DFT results

r2SCAN+rVV10 predicts that Ba2IrPtN (P4/mmm) has an average Bader volume of Ba of 24.5 Å3, an average Bader volume of Ir of 25.3 Å3, an average Bader volume of Pt of 34.1 Å3 and an average Bader volume of N of 11.8 Å3.
r2SCAN+rVV10 gives Tl3BiSc2Se6 (C2/m) an average Bader volume of Tl of 29.6 Å3, an average Bader volume of Bi of 23.0 Å3, an average Bader volume of Sc of 11.1 Å3 and an average Bader volume of Se of 31.6 Å3.
DFT-r2SCAN gives Ni9InSi2 (P4/mmm) an average Bader volume of Ni of 10.9 Å3, an average Bader volume of In of 13.8 Å3 and an average Bader volume of Si of 10.8 Å3.
r2SCAN+rVV10 predicts that Cs3SnPSe7 (P-1) has an average Bader volume of Cs of 38.9 Å3, an average Bader volume of Sn of 20.7 Å3, an average Bader volume of P of 15.1 Å3 and an average Bader volume of Se of 37.7 Å3.
DFT-r2SCAN predicts that Hf2TiPd4Sb4 (Pm) has an average Bader volume of Hf of 15.1 Å3, an average Bader volume of Ti of 11.7 Å3, an average Bader volume of Pd of 19.6 Å3 and an average Bader volume of Sb of 25.5 Å3.
DFT-r2SCAN gives SrGa (P-1) an average Bader volume of Sr of 22.7 Å3 and an average Bader volume of Ga of 36.1 Å3.
DFT-r2SCAN predicts that Nb2VRh5 (Pbam) has an average Bader volume of Nb of 12.5 Å3, an average Bader volume of V of 10.1 Å3 and an average Bader volume of Rh of 16.4 Å3.
DFT-r2SCAN gives La2Au2Zn (P4/mbm) an average Bader volume of La of 22.9 Å3, an average Bader volume of Au of 28.7 Å3 and an average Bader volume of Zn of 26.1 Å3.
r2SCAN+rVV10 predicts that BaCeS3 (Pnma) has an average Bader volume of Ba of 27.6 Å3, an average Bader volume of Ce of 18.1 Å3 and an average Bader volume of S of 31.8 Å3.
DFT-r2SCAN gives Ru3S8 (R-3) an average Bader volume of Ru of 13.7 Å3 and an average Bader volume of S of 17.7 Å3.
DFT-r2SCAN gives Cs2AgAl3F12 (R-3m) an average Bader volume of Cs of 35.0 Å3, an average Bader volume of Ag of 19.3 Å3, an average Bader volume of Al of 3.0 Å3 and an average Bader volume of F of 13.9 Å3.
DFT-r2SCAN gives Sb3O7 (Imma) an average Bader volume of Sb of 10.4 Å3 and an average Bader volume of O of 14.5 Å3.
DFT-r2SCAN gives Y2PdZn3Al4 (P-4m2) an average Bader volume of Y of 16.7 Å3, an average Bader volume of Pd of 26.9 Å3, an average Bader volume of Zn of 24.0 Å3 and an average Bader volume of Al of 12.6 Å3.
DFT-r2SCAN gives BaSrSi4O4N4 (P1) an average Bader volume of Ba of 24.3 Å3, an average Bader volume of Sr of 18.0 Å3, an average Bader volume of Si of 3.0 Å3, an average Bader volume of O of 16.9 Å3 and an average Bader volume of N of 16.3 Å3.
DFT-r2SCAN gives Sr4Pt3Au (Pmm2) an average Bader volume of Sr of 19.7 Å3, an average Bader volume of Pt of 34.5 Å3 and an average Bader volume of Au of 34.0 Å3.
DFT-r2SCAN predicts that La3CoIn (P1) has an average Bader volume of La of 29.1 Å3, an average Bader volume of Co of 19.9 Å3 and an average Bader volume of In of 37.1 Å3.
DFT-r2SCAN predicts that TaV5C6 (C2/m) has an average Bader volume of Ta of 9.9 Å3, an average Bader volume of V of 7.5 Å3 and an average Bader volume of C of 10.7 Å3.
r2SCAN+rVV10 gives C16H12AgClN2O4S (P-1) an average Bader volume of Ag of 21.4 Å3, an average Bader volume of C of 10.2 Å3, an average Bader volume of O of 16.6 Å3, an average Bader volume of N of 20.1 Å3, an average Bader volume of H of 6.0 Å3 and an average Bader volume of S of 22.2 Å3.
r2SCAN+rVV10 gives K8CaSe6 (I-42m) an average Bader volume of K of 21.0 Å3, an average Bader volume of Ca of 16.9 Å3 and an average Bader volume of Se of 43.7 Å3.
DFT-r2SCAN gives SrIr2In9 (P6/mmm) an average Bader volume of Sr of 24.2 Å3, an average Bader volume of Ir of 23.3 Å3 and an average Bader volume of In of 24.8 Å3.
r2SCAN+rVV10 predicts that C28H26FeN4O18 (P-1) has an average Bader volume of N of 13.1 Å3, an average Bader volume of H of 3.8 Å3, an average Bader volume of Fe of 8.3 Å3, an average Bader volume of C of 8.2 Å3 and an average Bader volume of O of 16.1 Å3.
DFT-r2SCAN predicts that Mg11Cu4Zn9 (Cmmm) has an average Bader volume of Mg of 6.4 Å3, an average Bader volume of Cu of 23.1 Å3 and an average Bader volume of Zn of 26.3 Å3.
DFT-r2SCAN predicts that Mg5Ir2 (P63/mmc) has an average Bader volume of Mg of 6.9 Å3 and an average Bader volume of Ir of 45.7 Å3.
r2SCAN+rVV10 predicts that Ba6Ge2ON (P21/c) has an average Bader volume of Ba of 29.2 Å3, an average Bader volume of Ge of 49.2 Å3, an average Bader volume of O of 16.6 Å3 and an average Bader volume of N of 18.9 Å3.